| formula | space group | case | theory | remark | result |
|---|---|---|---|---|---|
| F at N's lattice site in an m-HfO2(010) stack between TiN(001) electrodes, excess O 7.5 nm⁻² | - | interface 1, first electrode layer from the oxide, 5 titanium neighbours, N = 9.4×10¹³ cm⁻² | LAK | one site in one model | Bader effective charge of the F atom (negative = electrons gained) -0.83 e |
| oxidation of the Si–H bond in SiH2(OH)-H by HO2⁻ in water | - | 3 additional explicit water molecules, 1 M etchant, stepwise oxidation | B3LYP-D4/C-PCM | this method missed its lab check | free-energy increase ΔG at 25 °C between the two states identified by ωB97M-V as setting the barrier 60.7 kJ/mol |
| reaction Cu(P(CH3)3)(acac)(g) + [AlCl3]2(g) + 2 H2(g) → CuAl(s) + Al(acac)Cl2(g) + P(CH3)3(g) + 4 HCl(g) | - | acac: acetylacetonate | optB88-vdW//rev-vdW-DF2 | this method missed its lab check, putting depositions too far uphill | electronic contribution to the reaction energy 2.60 eV; Gibbs free energy change at 200 °C for gaseous reactants and products each at 1 bar 1.24 eV; Gibbs free energy change at 300 °C for gaseous reactants and products each at 1 bar 0.97 eV; Gibbs free energy change at 400 °C for gaseous reactants and products each at 1 bar 0.70 eV |
| splitting of surface-bound N2H4 into 2 surface-bound NH2 fragments on the (110) face of molybdenum already carrying 2.7 N(CH3)2 per square nanometer | - | surface cell area 1.12 nm² | rev-vdW-DF2 | not checked against measurements | reaction energy with each species adsorbed separately -2.96 eV |
| clean Si(111)-(2×2) adatom surface | - | band of the Si-B stretch of BH3 bonded to Si (one mode per cell) at the reacting site after the step B2H6(g) → BH3* + BH3(g) (at an adatom and the nearest rest atom (bare Si and bare Si)), cell area 1.5 nm² | rev-vdW-DF2 | the product may have lower forms | mean internuclear distance r of the bonds taking part in the stretch 2.025 Å |
| B3-type Al0.75Sc0.25N with cation-site occupancies of 2.08% Mg and 2.08% Hf | - | σ = 0, single SQS configuration, Al34Sc12HfMgN48 | DFT (PBEsol) | not checked against measurements | a 4.512 Å |
| Mo-O bond breaking by F⁻(aq) in MoO3 modeled as a MoO2(OH)-OMoO2OH cluster | - | 1 M etchant, 3 more waters treated explicitly, bond from the metal to the incoming group forms first | LC-ωPBE-D3(BJ)/SMD//B3LYP-D4 | this method missed its lab check; includes the metal's uptake of water; the metal may hold too few waters; forms with a further bridge, which can be much lower, were left out | ΔG(INT) relative to isolated reactants (bond unbroken, new metal-bound group other than H₂O, T = 25 °C) -42.0 kJ/mol; Gibbs free energy ΔG at 25 °C of the second transition state, in which the Mo–O bond breaks and H is transferred, referenced to infinitely separated reactants -10.1 kJ/mol; Gibbs energy ΔG of the post-reactive complex relative to the reactants at infinite separation (25 °C) -19.3 kJ/mol |
| a free-standing (001) film of 6 cation layers cut from antipolar orthorhombic (Pbca) Hf0.5Zr0.5O2 | - | indexed on a 10.0 × 5.2 × 5.1 Å cell, Hf and Zr in alternate planes, bare, doped with 2 Y for Hf and 1 O vacancy per 53 Å² cell, dopants in the outermost cation layer | one-shot HSE06 on r²SCAN+rVV10 orbitals and geometries | the same calculation in r2SCAN+rVV10 missed its lab check; includes a lasting rearrangement of the host; includes a rearrangement of a face with the dopants in the middle | E_seg (vs. film center, negative = favorable) -0.522 eV per Y |
| gaseous GeMe(OMe) | - | name: methoxo(methyl)germanium | G0W0@ωB97X-D3(BJ)//ωB97X-D3(BJ) | not checked against measurements | binding energy of occupied level 9 counted down from the HOMO, degenerate levels counted once 21.9 eV; binding energy of occupied level 10 counted down from the HOMO, degenerate levels counted once 22.5 eV; binding energy of occupied level 11 counted down from the HOMO, degenerate levels counted once 30.4 eV |
| interstitial H in loosely packed, low-density amorphous InGaZnO4 (5.53 g/cm³) | - | structure 7, 168 atoms per cell | HSE06 (relaxed in HSE06) + transition-state theory with r²SCAN prefactors | a learned potential made the glass; the activation energy is too high, to judge by measurements | log10 D_eff [cm²/s] (T = 100 °C, EF = CBM, trapping at q = -1) -16.3; log10 D_eff [cm²/s] (T = 200 °C, EF = CBM, trapping at q = -1) -13.0; log10 D_eff [cm²/s] (T = 300 °C, EF = CBM, trapping at q = -1) -10.9; log10 D_eff [cm²/s] (T = 400 °C, EF = CBM, trapping at q = -1) -9.5 |
| MgO | Fm-3m | Ni on Mg's site, net spin 0 μB at charge +2 and 1 μB at charge +1 | HISS | - | mass-weighted displacement ΔQ between charge states +2 and +1 1.60 amu^½ Å; maximum ionic displacement between the +2 and +1 charge states 0.23 Å |
| amorphous In-Ga-Zn-O (In:Ga:Zn = 1:3:2) | - | quenched sample no. 8, free of defects | HSE06 ΔSCF on r²SCAN geometries | such values missed their lab check; a learned potential made the glass | Δ(ΔBE) vs. crystalline In2O3 (mean O 1s BE minus mean In 3d BE) 0.28 eV; offset of the mean oxygen 1s minus gallium 2p binding-energy difference from the crystalline beta-Ga2O3 value -0.09 eV; Δ(ΔBE) vs. crystalline ZnO (mean O 1s BE minus mean Zn 2p BE) -0.23 eV |
| alpha-aluminium oxide | No. 167 | Nb substitutional on Al (Nb(Al)), charge -1, spin 3/2, about C3 symmetry, nucleus: O with 4 Al at 1.85 to 2.00 Å, 3.23 Å from the atom with the most spin, mean of 3 alike | HSE06 hybrid DFT | - | principal component of A(¹⁷O) with the smallest absolute value -0.76 MHz; ¹⁷O HFC principal value Aii (second largest in magnitude) -0.84 MHz; principal component of A(¹⁷O) with the largest absolute value -2.24 MHz; A_iso^core(¹⁷O) 0.17 MHz |
| clean Si(001)-2×1, strained by +1.5% in its plane | - | neutral C atom on Si's site, 2.44 nm² supercell | HSE06-D3(BJ)//r²SCAN+rVV10 | r2SCAN+rVV10 missed its lab check | E_seg (9th → 2nd atomic layer), negative when favorable -0.29 eV |
| 5-atom rhenium cluster supported on clean CoSi2(111) with Si-Co-Si trilayer termination | - | no reaction with the surface | r²SCAN+rVV10 | this method missed its lab check; rests on an intact structure that is metastable against reacting with the surface; the flat form isn't level | E_upright/heaped − E_flat 0.57 eV |
| bare W(110) | - | C atom (in CF; bonded to F, and to 4 W of the surface) of reacted CF2 (split into CF (on W) and F (on W)), coverage 0.88 per nm² | r²SCAN on r²SCAN+rVV10 geometries | other products may be lower | ground-state Bader charge of C -0.40 e; Bader charge on core-ionised C, counting the hole's positive charge -0.73 e; Bader electron gain ΔN of the adsorbate in response to core ionization (overestimates the transferred charge) 1.07 |
| amorphous In-Ga-O with In:Ga = 1:1 | - | O atom (bonded to 2 In and 1 Ga; 2.78 Å from the defect) at an O vacancy (charge 0; the missing O was bonded to 3 In and 1 Ga; nearest metals Ga at 1.5 Å, In at 2.0 Å, In at 2.4 Å, In at 2.5 Å and Ga at 3.5 Å) | HSE06 on r²SCAN geometries | such values missed their lab check; a learned potential made the glass | electric quadrupole coupling constant C_Q of the O-17 nucleus 6.52 MHz |
| a-Si3N4 surface model with 4.3 NH2 sites and 4.3 NH sites per nm² | - | etch step (*N)SiF3 + HCl(g) → *NH + SiClF3(g) (HCl breaking the last Si-N back bond; once the site has reacted with 2 HF), Si site, reactant r(Si-F) = 1.57, 1.58, 1.59 Å and r(Si-N) = 1.68 Å, rupture of the 1.68 Å bond, A_cell = 1.16 nm² | RPBE//r²SCAN+rVV10 | r2SCAN+rVV10 missed its lab check on barriers; a higher saddle may lie on the way; a proton is already shared or passed in the adsorbed state; its edge-sharing tetrahedra may be unusually reactive; one patch of a glass that a learned potential made; one site of one small amorphous model; the reference surface relaxed to a lower form; the surface is metastable, as it has a lower form | E(TS) − E(adsorbed reactants) 3.22 eV |
| Ir | Fm-3m | randomly placed Re atoms on Ir sites, 2.9 per 100 lattice sites | LDA on PBEsol geometries | - | density of states at the Fermi level 0.86 states/(eV atom) |
| amorphous phase of Si4O5N2 | - | reaction Si-N + HCl → Si-Cl + H-N of one molecule with one Si-N bond, for one typical Si–N bond of length 1.71 Å, Si bound to 1 O and 3 N, departing N bound to 3 Si, Si–N–Si angles of 113° and 119° to this bond | transition-state theory on r²SCAN+rVV10 | not checked against measurements; a learned potential made the glass; the highest of 2 saddles; the attacked bond doesn't fully break; no tunnelling or back reaction | base-10 logarithm of the ZPE-inclusive rate prefactor in s⁻¹ at 900 °C 12.8 |
| amorphous ZrSiO4 | - | reaction Zr-O + NH3 → Zr-NH2 + H-O of one molecule with one Zr-O bond, at one 1.99 Å bond picked as typical, with the attacked Zr bonded to 6 O, and the leaving O to 3 Zr at angles of 107° and 119° to the bond | r²SCAN on r²SCAN+rVV10 geometries | the same calculation in r2SCAN+rVV10 missed its lab check on reaction energies; a learned potential made the glass; other bonds change too; the search is unsure in glasses with a metal; the attacked bond doesn't fully break | product-state energy with the free molecule plus empty glass as the zero of energy (negative = more stable) 1.30 eV |
| amorphous Ga-Zn oxide (Ga:Zn = 1:1) | - | Zn atom (bonded to 5 O at 1.93 to 2.28 Å), defect-free, quenched sample 5 | LAK on r²SCAN geometries | such values missed their lab check; a learned potential made the glass | ⁶⁷Zn quadrupole coupling C_Q (eQV_zz/h) 20.7 MHz |
| clean, distorted cubic TaN(100) surface | - | surface Ta atom (bonded to 5 N, and to C of the adsorbate; 0.6 Å below the adsorbate-free surface's top heavy atom) beside intact adsorbed AlMe2Cl, surface coverage 0.65 nm⁻² | r²SCAN ΔSCF on r²SCAN+rVV10 geometries | its lab check passed, but had no case like this; the thin slab distorts; the surface is metastable, as it has a lower form; the slab is probably too thin, so it may be 0.4 eV off | Ta 4f7/2 binding energy shift relative to the substrate peak -0.14 eV; initial-state component of the Ta 4f7/2 binding energy shift with respect to the substrate line -0.23 eV; relaxation contribution to the Ta 4f7/2 chemical shift with respect to the substrate peak 0.09 eV |
| an extra Co atom in amorphous GeSe | - | mean over cells' lowest sites | r2SCAN meta-GGA | not checked against measurements; a learned potential made the glass; charge or spin leaves the guest in some cells; an electronic state is unsure | acceptor ionization energy (-/0) 0.64 eV |
| beta-gallia | - | Pb substitutional on Ga (Pb(Ga)), Ga site surrounded by 6 O atoms averaging 2.00 Å away, m_tot(q = +1) = 0 μB, m_tot(q = 0) = 1 μB | r2SCAN meta-GGA | one charge is never the lowest (negative U); the host also self-traps holes; such values missed their lab check | emission linewidth at 0 K for hole capture by the 0 charge state 0.53 eV |
| transition state in the aqueous cleavage of the Si-O bond of Si(CH2CH2CF3)(CH3)2-OSiH3 (a cluster model of a silylated oxide or low-k film) by H3PO4 | - | 3 further explicit waters, etchant at 1 mol/L, direct path with no adduct; at this point: Si-O forms, Si-O breaks and 3 H transfers | ωB97M-V/SMD//B3LYP-D4 | - | Si-O Wiberg bond order (bond to the leaving group) 0.42; IAO net charge q(Si) of the central atom 1.49 e; net atomic charge of the leaving O from IAO population analysis -0.93 e; Wiberg bond index of the forming Si–O bond 0.29 |
| ordered Hf0.5Zr0.5O2 | No. 7 | Y substitutional on Hf next to a La substitutional on Hf (Y(Hf)–La(Hf)), polar orthorhombic phase, Hf and Zr in alternate (001) planes, charge -1, spin 1/2, about C1 symmetry, nucleus: O with 1 Zr at 2.07 Å, 1 O at 2.13 Å, 1 Y at 2.22 Å and 1 La at 2.29 Å, with the most spin | DD-PBE0 on HSE06 geometries | this charge is never the stable one | Fermi contact hyperfine coupling a_iso of ¹⁷O -53.4 MHz; anisotropic ¹⁷O hyperfine coupling constant b (A∥ = a + 2b) -86.9 MHz; ¹⁷O quadrupole coupling constant -9.40 MHz; Voronoi atomic spin population ρ 0.534 electrons |
| gaseous AlH3(PH3) | - | name: trihydrido(phosphine)aluminium | binary-encounter-Bethe (BEB) theory on G0W0 levels//ωB97X-D3(BJ) | not checked against measurements | electron-impact TICS at 12 eV 0.609 Å²; electron-impact TICS at 15 eV 2.08 Å²; electron-impact TICS at 20 eV 4.77 Å²; electron-impact TICS at 30 eV 7.91 Å²; electron-impact TICS at 50 eV 9.65 Å²; electron-impact TICS at 70 eV 9.55 Å² |
| reaction Ni(iPr-amd)2* → Ni(CH3CH(CH3)NC(CH3)NC(CH3)CH3)(iPr-amd)* + H* on Al/Ni-terminated NiAl(110) precovered with 0.6 iPr-amd per nm² | - | 1.64 nm² cell, iPr-amd: N,N'-diisopropylacetamidinate | r²SCAN+rVV10//rev-vdW-DF2 | the same calculation in rev-vdW-DF2 missed its lab check on clean surfaces' barriers; any barrier to entering the layer is left out | apparent activation energy relative to the gas-phase reactant -0.68 eV |
| reaction Rh(acac)3* → Rh(CH3C(O)CHC(CH2)O)(acac)2* + H* on Rh(111) predosed with 11.4 Al per nm² | - | 1.57 nm² cell, acac: acetylacetonate | rev-vdW-DF2 | this method missed its lab check on clean surfaces' barriers; the layer has a lower arrangement that the search missed; the surface itself rearranges; the search may have missed a lower arrangement of the layer | apparent activation energy relative to the gas-phase reactant -2.62 eV; coverage-induced shift of the transition-state energy from its clean-surface value, both relative to the gas phase -0.58 eV |
| freestanding (110)-oriented tetragonal ZrO2 (P42/nmc) thin film with a thickness of 6 cation layers | - | indexed to lattice parameters 3.6, 3.6 and 5.2 Å, both faces N-substituted, each with 1 × (2 N for 3 O) per 26 Å² cell | r²SCAN+rVV10 | not checked against measurements; it may have no barrier to the lower form; only metastable; the k-mesh can miss a band edge | χ (bulk CBM, two-surface average) 3.71 eV |
| the aqueous cleavage of the Ge-Si bond of Ge(SiH3)(OH)2-SiH3 (a cluster model of SiGe) by OH⁻ | - | no further explicit waters, etchant at 1 mol/L, associative path | ωB97M-V/SMD//B3LYP-D4 | this method missed its lab check; with so few waters the separated reactants lie too high, so the etchant seems too reactive | electronic energy ΔE of the prereaction complex referenced to the free reactants -57.7 kJ/mol; Eel(TS1) − Eel(separated reactants) for Ge–O bond formation with H transfer -34.5 kJ/mol; first-intermediate (adduct) electronic energy relative to the free reactants -59.7 kJ/mol; electronic energy of the germanium–silicon bond cleavage transition state (TS2) referenced to the infinitely separated reactants -19.2 kJ/mol; electronic energy ΔE of intermediate 2 (after bond scission, with a new group bound to the centre) referenced to the free reactants -18.6 kJ/mol; E_elec(TS3, H transfer) − ΣE_elec(isolated reactants) 8.6 kJ/mol |